DFT results

According to rev-vdW-DF2, NO* → N* + O* on Al-terminated Ni₂Al₃(10-11) has a transition-state N–O bond length for the bond being broken of 1.82 Å, an imaginary frequency of the transition state (magnitude, rigid slab) of 414 cm⁻¹, a net QTAIM charge on the adsorbate in the transition state of -2.78 e and a ZPE correction to E_a,fwd of -0.03 eV.